At the r2SCAN+rVV10 level, CaF2 [P-62m] shows a formation energy of -4.26 eV per atom. Measurements on CaF2 (fluorspar, Fm-3m) find a formation enthalpy of -1214 kJ/mol. At the r2SCAN+U+rVV10 level, Co9Ti3Si16B2O50 [Cm] (remark: the magnetic order is undecided) shows a largest atomic moment of 2.60 μB and a magnetisation of 0.30 T. At the r2SCAN level, Co4IrPt4 [C2/m] shows a shear modulus of 87 GPa and a Young's modulus of 233 GPa. According to r2SCAN, NiTi17N18 [P4/mmm] has a formation energy of -1.83 eV per atom.